Computed values

compound, space group, case, theory, result
Cs₄Te₃SeS₂(011̄) slab, P1, -, r2SCAN+rVV10, surface energy 0.27 J/m²
CuZnO2, I4/mcm, temperature: 300, "Boltzmann equation in PET-OMat, on a structure that the potential relaxed and DFT didn't", "coherence fraction κC/κL at 300 K (MLIP, BTE) 2.97 %; fraction of the scattering of heat-carrying phonons arising from four-phonon (4ph) processes at 300 K in a Boltzmann transport calculation with a machine learning interatomic potential (MLIP) 9.5 %; Λ50 at 300 K (phonon BTE, MLIP) 27.2 nm; lattice thermal conductivity along the a axis at 300 K from the Boltzmann transport equation with a machine learning interatomic potential 11.44 W/m-K; lattice thermal conductivity along the b axis at 300 K from the Boltzmann transport equation with a machine-learning potential 11.44 W/m-K; c-axis lattice thermal conductivity at 300 K from the Boltzmann transport equation with a machine-learned potential 12.07 W/m-K"
AlOs₄Si₃(103) slab, P4/mmm, -, DFT-PBEsol, surface energy 2.48 J/m²
Bi₂YLi(103) slab, P4/nmm, -, DFT-r2SCAN, electron work function 4.12 eV